We ran RPBE on rescaled rev-vdW-DF2 geometries on inward transport of Cl at the Si-terminated C49-TiSi₂(021) surface (axes a < c < b, 1.2 Cl atoms/nm², from its most stable site up to 2.37 Å deep to that 2.37 to 4.73 Å deep) (remark: not checked against measurements; the real surface would probably be partly covered by its own adatoms; metastable, as a structure with a displaced host atom lies over 1 eV lower; the saddle leads to a state with a displaced host atom; not the effective barrier, as the route passes a lower minimum that would trap the atom) and found that its saddle-point energy relative to the initial site, ZPE not included is 1.79 eV.

We ran BEEF-vdW on rescaled rev-vdW-DF2 geometries on N diffusion from a deeper to a shallower site at Al/Rh-terminated RhAl(110) (surface coverage of 5.3 N atoms per nm², 4 per supercell, most weakly adsorbed atom going from its most favorable site no deeper than 2.15 Å to its most favorable surface site, the rest left on the surface) (remark: not checked against measurements; the highest saddle may be that of a move along the surface; not the effective barrier, as the route passes a lower minimum that would trap the atom) and found that its saddle-point energy relative to the initial site, ZPE not included is 0.42 eV.

We ran RPBE on rescaled rev-vdW-DF2 geometries on H diffusion into the stepped Ir(211) surface (15.1 hydrogen adatoms per square nanometer (11 per cell), all left on the surface but the most weakly bound, which moves from its best buried site no deeper than 2.15 Å to its best site 2.15 to 4.3 Å deep) (remark: not checked against measurements; not the effective barrier, as the route passes a lower minimum that would trap the atom) and found that its saddle-point energy relative to the initial site, ZPE not included is 0.36 eV.

We ran BEEF-vdW on rescaled rev-vdW-DF2 geometries on O out-diffusion at the Si-terminated hexagonal MoSi₂(101̄1) surface (adsorbed oxygen at 5.6 atoms per nm² (4 per cell), only the most loosely bound atom below the surface, moving from its most favorable site between 2.15 and 4.3 Å deep to the most favorable one at most 2.15 Å deep) (remark: not checked against measurements; not the effective barrier, as the route passes a lower minimum that would trap the atom) and found that its saddle-point energy relative to the initial site, ZPE not included is 0.26 eV.

We ran r2SCAN+rVV10 on rescaled rev-vdW-DF2 geometries on F migration toward the surface in the N-terminated ε-phase TaN(101̄1) slab (1.2 at./nm² of F, subsurface-to-surface migration between the most stable sites, starting depth up to 2.15 Å) (remark: not checked against measurements; metastable, as a structure with a displaced host atom lies lower; the saddle leads to a state with a displaced host atom; not the effective barrier, as the route passes a lower minimum that would trap the atom) and found that its saddle-point energy relative to the initial site, ZPE not included is 0.90 eV.

When B migration (inward) at RuAl(100) (Al termination) (boron at 1.4 atoms per nm², moving from its lowest energy minimum at depths up to 2.15 Å to its lowest at depths of 2.15 to 4.3 Å) is calculated with BEEF-vdW on rescaled rev-vdW-DF2 geometries (remark: not checked against measurements; metastable, as a structure with a displaced host atom lies lower; a lower minimum on the outer side makes the barrier from there higher; not the effective barrier, as the route passes a lower minimum that would trap the atom), the saddle-point energy relative to the initial site, ZPE not included is 0.59 eV.

We ran BEEF-vdW on rescaled rev-vdW-DF2 geometries on indiffusion of atomic boron at the silicon/titanium-terminated TiSi(210) surface (axes b < c < a, 1.0 B atoms/nm², from its most stable site on the surface to that up to 2.15 Å deep) (remark: not checked against measurements; the saddle leads to a state with a displaced host atom; not the effective barrier, as the route passes a lower minimum that would trap the atom) and found that its saddle-point energy relative to the initial site, ZPE not included is 0.51 eV.